PET-MAD-S 1.6 (machine-learned potential) predicts that Cu substituting for Cd in CdInSbS [R3m] (1 in 7) has a substitution energy of 1.1 eV.
BEEF-vdW predicts that a Sc-for-Ca substitution in Ca2Pd6As3 (calcium palladium arsenide) [P31m, trigonal] (1 out of 6) has a substitution energy of 0.6 eV.
r²SCAN+D4 gives an Al-for-Cd substitution (site 4 of 4) in Cd4ZnS4Te [R3m, rhombohedral] (1 out of 16) a substitution energy of 0.1 eV.
PBEsol predicts that Hf substituting for Sb in SbFeO2F2 [C2/c] (1 in 6) (remark: doubtful: two programs disagree under PBEsol) has a substitution energy of -4.9 eV.
SevenNet-0 (machine-learned potential) gives As substituting for P (4-fold site) in LaCu4P3 [P4/mmm] (1 in 12) (remark: doubtful: it relaxed to a cell whose proportions differ from the given one's by over 8%) a substitution energy of 0.2 eV.
mBEEF gives a Pd-for-Ta substitution in Zn3Ta2O8 (zinc tantalum oxide) [C2/c, monoclinic] (1 out of 4) (remark: doubtful: it includes the strain energy of another functional's geometry) a substitution energy of 10.1 eV.
vdW-DF-C09 predicts that a Zn-for-Hg substitution in zinc blende mercury selenide [F-43m, cubic] (1 out of 16) has a substitution energy of -0.7 eV.
PBEsol predicts that a Sb-for-Cd substitution in Cd2HgZnSe4 (cadmium mercury zinc selenide) [Amm2, orthorhombic] (1 out of 8) has a substitution energy of 2.1 eV.
LDA gives an Au-for-Pt substitution in intermetallic PtAl5 [I4/mcm, tetragonal] (1 out of 4) (remark: doubtful: it includes the strain energy of another functional's geometry) a substitution energy of 1.9 eV.
r2SCAN gives a C-for-N substitution (next to 1 Al, 1 In and 4 Sc) in Sc5In2AlN8 (scandium indium aluminum nitride) [C222, orthorhombic] (1 out of 16) a substitution energy of 3.9 eV.
PBEsol gives a Pd-for-Zn substitution in zinc metavanadate [C2, monoclinic] (1 out of 4) (remark: doubtful: this method may have relaxed the cell to another structure than the given one) a substitution energy of 2.4 eV.
PBEsol predicts that a Na-for-Mg substitution in intermetallic CsK3Mg2Pb2 [Pm, monoclinic] (1 out of 8) has a substitution energy of 0.3 eV.
PET-OMAD-S (machine-learned potential) predicts that a Pb-for-Zr substitution in ZrTi2TaN4 (zirconium titanium tantalum nitride) [P2/m, monoclinic] (1 out of 4) has a substitution energy of 7.5 eV.
rev-vdW-DF2 gives a Sb-for-Ta substitution in 2H-tantalum diselenide (1 out of 8) a substitution energy of 3.5 eV.
HSE06 predicts that Sc substituting for Nb in NbPt6In [P4/mmm] (1 in 4) has a substitution energy of -1.7 eV.
r²SCAN+rVV10 gives Zn substituting for Ge (site 1 of 3) in HfCo6Ge4Si2 [P312] (1 in 12) a substitution energy of 0.4 eV.